Computed values

## β-Ga2O3, N_{O}–Cl_{O} complex, in its lowest form at each charge
DD-r2SCAN results
remark: its two charges lie on unlike sites or axes; not checked against measurements
(0/+) donor level above the valence band: 2.71 eV
pressure dependence of the (+1/0) level above EV, d(ET − EV)/dP: 3 meV/GPa
pressure coefficient of the (+1/0) transition level relative to the conduction band, as depth below the CBM: 42 meV/GPa

## vacancy-containing Hf0.5Zr0.5O2, antipolar o-phase (Pbca), 1.56% of O lattice sites unoccupied without compensation, clamped to the polar phase's (001) plane at -2% biaxial strain, in its own lowest orientation, one quasi-random Hf16Zr16O63 cell
r2SCAN+rVV10 results
volume per cation: 33.30 Å^3
in-plane film stress, averaged over the two in-plane directions (tensile > 0): 0.9 GPa

## fluorinated rutile SnO2(110), with 9.3 F per nm², reaction SnH3* + F* → Sn vacancy + SnH3F(g) at a top Sn atom (originally bonded to 5 O and 1 F), 1.29 nm² cell
HSE06-D3(BJ)//r2SCAN+rVV10 results
remark: not checked against measurements; a state may be metastable; sensitive to the slab's thickness
E_des of the etch product: 1.77 eV

## HBr adsorbed on hydroxylated wurtzite ZnO(0001), with 5.6 bridging OH per nm², coverage 0.92 per nm², intact
ωB97M-V//r2SCAN+rVV10 results
remark: not checked against measurements; the slab has an unscreened polarization field; at best metastable, as a reacted form is lower in r2SCAN+rVV10; a bond of the surface opens
adsorption energy E_ads (negative = exothermic): -0.19 eV

## the fcc Cu(111) / CsCl-type NiAl(110) junction, listed from the bottom up, matched at 20:9 surface cells, strained by up to 2%, each crystal's close-packed rows turned from the last one's by 14°
PBEsol + Landauer transport results
remark: the same calculation in r2SCAN missed its lab check on sharp joins of pure metals; an idealized interface
specific resistance (resistance × area): 0.358 fΩ m²
average electron reflection coefficient, incident from the bottom Cu: 30.9 %
mean R for electrons entering the interface from the upper NiAl: 24.3 %
area-normalized Landauer conductance: 0.7720 ×10¹⁵ S/m²

## rutile TiO2 codoped with 1 Al_Ti and 1 Ta_Ti per 8 f.u., lowest arrangement found, (110) film clamped to the lattice of SnO2, space group Cm, the ideal rutile cell's axes a ≤ b, single domain at 0 K and fixed strain
r2SCAN+rVV10 with its own Born charges and ε∞ results
remark: this method missed its lab check; functionals give different space groups; for one orientation of the dopants; the cell is polar, so this may be a frozen ferroelectric's response; undoped rutile TiO2 comes out much too soft
a-axis static dielectric constant: 77.4
static dielectric constant along b: 77.4
static dielectric constant along c: 86.6

## clean NiAl(110) slab, surface Al atom (bonded to 6 Ni and 4 Al, and to Cl of the adsorbate; 0.1 Å above the adsorbate-free surface's top heavy atom; one of 2 alike) beside intact adsorbed BCl3, coverage 1.08 per nm²
RPBE ΔSCF on r2SCAN+rVV10 geometries results
remark: its lab check passed, but had no case like this; its calibration, in a metal, may not carry over
Fermi-referenced Al 2p3/2 XPS binding energy calibrated to a single measured peak: 72.93 eV

## amorphous Ta2O5 with 4.7 OH per nm², etch step *Ta + *OH + HF(g) → *Ta-F + H2O(g) (HF turning OH into H2O), at a site with one Ta that starts bonded to O at 1.88, O at 1.93, O at 1.98, O at 2.01, O at 2.02 and O at 2.14 Å, 1.27 nm² cell
RPBE//r2SCAN+rVV10 results
remark: not checked against measurements; one patch of a glass that a learned potential made; the surface is metastable, as it has a lower form
adsorption energy E_ads before reaction (negative = exothermic): -0.61 eV
ΔE_rxn with reactants and products at infinite separation: 0.37 eV
reaction energy ΔE at the most favourable site found (isolated reactants to isolated products): -0.61 eV
reaction energy from separated reactants to adsorbed products: -0.20 eV

## sapphire (Al2O3), N_{O}, charge +2, spin 1/2, about C1 symmetry, nucleus: O with 4 Al at 1.85 to 2.01 Å, 2.41 Å from the atom with the most spin
DD-PBE0 on HSE06 geometries results
isotropic hyperfine interaction with the oxygen-17 nucleus: -16.5 MHz
¹⁷O axial hyperfine parameter b with A∥ = a + 2b: -13.4 MHz
¹⁷O quadrupole coupling constant: 2.31 MHz
net unpaired spin inside the atomic Voronoi polyhedron: 0.073 electrons

## the reaction CH3OH* → CH2OH* + H* on Ru(0001) precovered with 1.9 (EtCp) per nm², 1.59 nm² cell
RPBE//rev-vdW-DF2 results
remark: not checked against measurements
ΔEr (each adsorbed species calculated separately): 0.32 eV

## WOCl3* → WCl3* + O* on W(110)
rev-vdW-DF2 results
remark: the saddle has no imaginary mode on a rigid slab; further bonds break past the saddle
breaking W-O bond distance at the TS: 2.71 Å
net Bader charge of the adsorbate at the transition state: -1.92 e
zero-point vibrational energy correction to the forward reaction barrier: -0.03 eV

## slab model of the orthorhombic Pca21 Hf0.5Zr0.5O2 (011) surface (free-standing, 6 cation layers), polar axis c, Hf and Zr in alternate planes, with 1 × (F⁻ added on the positive face and O replaced by F on the negative face) per 37 Å² cell
HSE06 on r2SCAN+rVV10 geometries results
remark: not checked against measurements; the k-mesh can miss a band edge
ionisation energy of the positively polarised face: 8.86 eV
ionization potential (IP) of the negative polar face: 6.83 eV
electron affinity (EA) on the face with positive polarisation charge: 3.84 eV
electron affinity χ of the negatively poled surface: 1.81 eV
computed energy gap (counting any surface states): 5.0 eV

## amorphous InGaZnO_x (In/Ga/Zn molar ratio 5/1/6), O atom (neighbours Zn at 1.87 Å (which has 4 O), In at 2.03 Å (5 O), In at 2.14 Å (6 O); 2.9 Å from the defect) at an O vacancy (charge +2; the missing O was bonded to 2 In and 1 Ga; nearest metals In at 2.2 Å, Ga at 2.5 Å, Zn at 3.2 Å, Zn at 3.3 Å and In at 3.3 Å)
r2SCAN with half a core hole results
remark: such values missed their lab check; a learned potential made the glass; includes a lasting rearrangement of the glass
ΔE_onset (O K-edge XAS, relative to the same atom without the defect): -0.36 eV
O K-edge XANES centroid shift (same atom, with defect minus without): 0.01 eV

## c-BN, P_{B}, charge +1, 1 unpaired electron, no free-carrier scattering, 1e20 defects/cm³
PBEsol (partly with r2SCAN force constants) + T-matrix and Boltzmann transport results
remark: the same calculation in r2SCAN missed its lab check on dopants that give free carriers; the defect's scattering is probably a little low; leaves out scattering by the defect's spin or reorientation
kL (T = 300 K, boundary scattering length 20 nm): 57.4 W/m·K
kL (T = 300 K, boundary scattering length 100 nm): 142 W/m·K
kL (T = 300 K, boundary scattering length 1000 nm): 279 W/m·K

## SiH4 on clean amorphous HfO2, coverage 0.84 per nm², reacted: split into SiH3 (on O) and H (on Hf), 1 Si-H bond opened
RPBE-D3//r2SCAN+rVV10 results
remark: not checked against measurements; one small patch, and a learned potential made the glass; other products may be lower
reactive adsorption energy from the gas (negative if exothermic): -1.00 eV

## Si-site As at the coincidence heterointerface of CoSi2(111) (Si termination) with TaN(0001) (WC prototype, Ta termination), substituting for Si 1.2 Å from the interface plane, one solute atom per 0.86 nm², matched at 7:12 surface cells, rotated by 10.9°, TaN strained by -2.2% and -2.2%
r²SCAN results
remark: not checked against measurements; an idealized interface, with no sites tried inside the TaN
solute binding energy relative to a substitutional site in bulk CoSi2, negative if bound: -0.21 eV